Computed values

[DFT (PBEsol)] HfO8VW2 (P-4m2), at the lattice parameters of HfTi2VO8: magnetic moment per atom = 0.1 μB per atom
[SevenNet-l3i5 (machine-learned potential)] CrMnS2 (P4/mmm) (remark: without LO-TO splitting): highest optical phonon frequency at Γ = 248 cm^-1